Simulation summary

| formula | symmetry | method | net moment [μB per atom] |
|---|---|---|---|
| YCoSi | P4/nmm | PBEsol | 0.0 |